Calculated properties

Calculations on strontium dialuminate (SrAl₄O₇) (C2/c) with AM05 yield a computed widest gap near the Fermi level of 3.943 eV and a computed gap between filled and empty levels of 3.943 eV. Experimentally, SrAl4O7 (C2/c) has an optical gap of 5.11 eV (powder, doped with 15% Dy3+, combustion synthesis, UV absorption).

With HISS, we obtain for a nanosheet of As₂S₂Se a computed widest gap near the Fermi level of 3.448 eV and a computed gap between filled and empty levels of 3.448 eV.